{"formula": "MgO", "sg": "Fm-3m", "case": "interstitial Cu", "xc": "DD-RSH-CAM", "remark": "a lower state may be missing; less sure for a partly filled d or f shell; the host's gap may be too wide; this method missed its lab check", "charge-state transition level (+2/+1) referenced to the VBM [eV]": 3.05, "charge-state transition level (+2/+1) under the CBM [eV]": 5.47, "charge-state transition level (+1/0) referenced to the VBM [eV]": 7.96, "charge-state transition level (+1/0) under the CBM [eV]": 0.57, "charge-state transition level (0/−1) referenced to the VBM [eV]": 8.33, "charge-state transition level (0/−1) under the CBM [eV]": 0.20}
{"formula": "vacant tungsten site in free-standing monolayer WS₂ (2H polytype) with both in-plane lattice constants expanded by 2%", "xc": "dielectric-dependent range-separated hybrid r2SCAN", "remark": "such values missed their lab check", "charge-state transition level (0/−1) referenced to the VBM [eV]": 1.34, "charge-state transition level (0/−1) under the CBM [eV]": 1.08, "ε(0/-1) vs. vacuum [eV]": -4.98, "charge-state transition level (−1/−2) referenced to the VBM [eV]": 2.31, "charge-state transition level (−1/−2) under the CBM [eV]": 0.11, "ε(-1/-2) vs. vacuum [eV]": -4.01}
{"formula": "AlSb", "case": "Co substitutional on Al", "xc": "HSE", "remark": "spin-orbit coupling matters here, and is left out; may be too deep; less sure for a partly filled d or f shell; a charge may not be stable; this method missed its lab check", "charge-state transition level (−1/−2) referenced to the VBM [eV]": 1.74, "charge-state transition level (−1/−2) under the CBM [eV]": 0.02}
{"formula": "GaAs", "case": "P substitutional on Ga, overall spin moment 0 μB when the defect charge is +2, 1 μB when it is +1", "xc": "HISS", "remark": "this method missed its lab check", "charge-state transition level (+2/+1) referenced to the VBM [eV]": 0.94, "charge-state transition level (+2/+1) under the CBM [eV]": 0.78}
{"formula": "InAs", "case": "Ca substitutional on In", "xc": "DD-RSH-CAM", "remark": "spin-orbit coupling matters here, and is left out; may be too deep; this method missed its lab check", "charge-state transition level (0/−1) referenced to the VBM [eV]": 0.21, "charge-state transition level (0/−1) under the CBM [eV]": 0.32}
{"formula": "3C-SiC", "case": "Ba substitutional on Si", "xc": "DD-RSH-CAM", "charge-state transition level (+2/+1) referenced to the VBM [eV]": 0.97, "charge-state transition level (+2/+1) under the CBM [eV]": 1.48, "charge-state transition level (+1/0) referenced to the VBM [eV]": 1.47, "charge-state transition level (+1/0) under the CBM [eV]": 0.98, "charge-state transition level (0/−1) referenced to the VBM [eV]": 1.92, "charge-state transition level (0/−1) under the CBM [eV]": 0.52}
{"formula": "wurtzite AlN", "sg": "P63mc", "case": "Pd on Al's site", "xc": "HSE", "remark": "less sure for a partly filled d or f shell; a charge may not be stable; the host's gap may be too narrow", "charge-state transition level (+2/+1) referenced to the VBM [eV]": 0.15, "charge-state transition level (+2/+1) under the CBM [eV]": 5.44}
{"formula": "c-BN", "case": "interstitial Ni atom", "xc": "HSE", "remark": "a lower state may be missing; less sure for a partly filled d or f shell; a charge may not be stable; the host's gap may be too narrow; this method missed its lab check", "charge-state transition level (0/−2) referenced to the VBM [eV]": 5.51, "charge-state transition level (0/−2) under the CBM [eV]": 0.28}
{"formula": "isolated yttrium adatom on an unsupported 2H-MoS₂ monolayer", "xc": "rev-vdW-DF2", "remark": "such values missed their lab check", "charge-state transition level (+2/+1) referenced to the VBM [eV]": 0.09, "charge-state transition level (+2/+1) under the CBM [eV]": 1.64, "ε(+2/+1) vs. vacuum [eV]": -6.07}
{"formula": "monoclinic InGaZnO₄", "sg": "P2/m", "case": "O self-interstitial, no cation disorder, net spin moment per supercell 0 μB in charge state +2 and 1 μB in charge state +1", "xc": "HISS", "remark": "this method missed its lab check", "charge-state transition level (+2/+1) referenced to the VBM [eV]": 0.95, "charge-state transition level (+2/+1) under the CBM [eV]": 3.10}
{"formula": "wurtzite ZnO", "sg": "P63mc", "case": "K on Zn's site, in its lowest form at each charge", "xc": "HSEsol", "remark": "not checked against measurements", "charge-state transition level (0/−1) referenced to the VBM [eV]": 0.28, "linear pressure coefficient of ε(0/-1) − E_VBM [meV/GPa]": -11, "pressure coefficient of the depth of the (0/-1) charge transition level below the conduction band edge [meV/GPa]": 26}
{"formula": "Au atom adsorbed on the surface of a freestanding 1T-ZrS₂ monolayer", "xc": "dielectric-dependent range-separated hybrid r2SCAN", "remark": "a shallow level, mostly set by the cell's size; depends on the cell's size; such values missed their lab check", "charge-state transition level (+1/0) referenced to the VBM [eV]": 2.19, "charge-state transition level (+1/0) under the CBM [eV]": 0.67, "ε(+1/0) vs. vacuum [eV]": -5.31}
{"formula": "α-quartz SiO2", "sg": "P3221", "case": "interstitial Ir, net spin 1 μB at charge +2 and 2 μB at charge +1, in a metastable form at charge +1", "xc": "HISS", "remark": "this method missed its lab check", "charge-state transition level (+2/+1) referenced to the VBM [eV]": 3.34, "charge-state transition level (+2/+1) under the CBM [eV]": 5.63}
{"formula": "rhombohedral YOF", "sg": "R-3m", "case": "interstitial W", "xc": "DD-RSH-CAM", "remark": "a lower state may be missing; spin-orbit coupling matters here, and is left out; less sure for a partly filled d or f shell; the host's gap may be too wide; this method missed its lab check", "charge-state transition level (+2/+1) referenced to the VBM [eV]": 5.83, "charge-state transition level (+2/+1) under the CBM [eV]": 2.69, "charge-state transition level (+1/0) referenced to the VBM [eV]": 6.93, "charge-state transition level (+1/0) under the CBM [eV]": 1.59}
{"formula": "HfO2", "sg": "Pca21", "case": "Sr on Hf's site, in its lowest form at each charge", "xc": "DD-r2SCAN", "remark": "not checked against measurements", "charge-state transition level (0/−2) referenced to the VBM [eV]": 1.51, "linear pressure coefficient of ε(0/-2) − E_VBM [meV/GPa]": 2, "pressure coefficient of the depth of the (0/-2) charge transition level below the conduction band edge [meV/GPa]": 10}
{"formula": "Zr_W point defect in suspended monolayer 2H-WSe₂", "xc": "r2SCAN+rVV10 + SOC", "remark": "such values missed their lab check", "charge-state transition level (0/−1) referenced to the VBM [eV]": 0.44, "charge-state transition level (0/−1) under the CBM [eV]": 0.97, "ε(0/-1) vs. vacuum [eV]": -4.65, "charge-state transition level (−1/−2) referenced to the VBM [eV]": 1.23, "charge-state transition level (−1/−2) under the CBM [eV]": 0.18, "ε(-1/-2) vs. vacuum [eV]": -3.86}
{"formula": "sapphire (Al₂O₃)", "case": "S substitutional on O, overall spin moment 0 μB when the defect charge is +2, 1 μB when it is +1", "xc": "DD-r2SCAN", "remark": "one charge is never the lowest (negative U)", "charge-state transition level (+2/+1) referenced to the VBM [eV]": 2.81, "charge-state transition level (+2/+1) under the CBM [eV]": 7.34}
{"formula": "cubic Y₂O₃", "sg": "Ia-3", "case": "O vacancy, overall spin moment 0 μB when the defect charge is 0, 1 μB when it is -1", "xc": "HSE", "charge-state transition level (0/−1) referenced to the VBM [eV]": 5.39, "charge-state transition level (0/−1) under the CBM [eV]": 0.27}
{"formula": "diamond cubic Si", "sg": "Fd-3m", "case": "C on Si's site next to a vacancy of Si, net spin 0 μB at charge 0 and 1 μB at charge -1", "xc": "DD-r2SCAN", "remark": "the spin is unsure; may be a broken-symmetry spin state", "charge-state transition level (0/−1) referenced to the VBM [eV]": 0.62, "charge-state transition level (0/−1) under the CBM [eV]": 0.53}
{"formula": "beta-Si₃N₄", "case": "Ge substitutional on N, N site with 3 Si ligands, mean bond length 1.74 Å, net spin moment 1 μB when the charge is -2 and 0 μB when it is -3", "xc": "HSE", "remark": "it has rearranged away from the named sites; one charge is never the lowest (negative U)", "charge-state transition level (−2/−3) referenced to the VBM [eV]": 5.09, "charge-state transition level (−2/−3) under the CBM [eV]": 0.68}
{"formula": "monoclinic YAl₃N₄", "sg": "Cm", "case": "Cr substitutional on Y, ordered phase of the alloy", "xc": "r2SCAN with HSE06 band edges", "remark": "less sure for a partly filled d or f shell; the host's gap may be too narrow; this method missed its lab check", "charge-state transition level (+2/+1) referenced to the VBM [eV]": 1.02, "charge-state transition level (+2/+1) under the CBM [eV]": 2.69, "charge-state transition level (+1/0) referenced to the VBM [eV]": 2.56, "charge-state transition level (+1/0) under the CBM [eV]": 1.15, "charge-state transition level (0/−1) referenced to the VBM [eV]": 3.40, "charge-state transition level (0/−1) under the CBM [eV]": 0.31}
{"formula": "2H-MoSe₂", "case": "N substitutional on Se", "xc": "DD-RSH-CAM", "remark": "may be too deep; this method missed its lab check", "charge-state transition level (0/−1) referenced to the VBM [eV]": 0.50, "charge-state transition level (0/−1) under the CBM [eV]": 0.89}
{"formula": "GeAsSe", "sg": "Pnna", "case": "interstitial Si", "xc": "HSE", "remark": "a lower state may be missing; this method missed its lab check", "charge-state transition level (+2/+1) referenced to the VBM [eV]": 0.71, "charge-state transition level (+2/+1) under the CBM [eV]": 1.60}
{"formula": "ScAl7N8", "sg": "Cm", "case": "interstitial Ru, an ordered alloy", "xc": "DD-RSH-CAM", "remark": "a lower state may be missing; less sure for a partly filled d or f shell; a charge may not be stable; the carriers may be the host's own; this method missed its lab check", "charge-state transition level (+4/+3) referenced to the VBM [eV]": 0.07, "charge-state transition level (+4/+3) under the CBM [eV]": 5.94}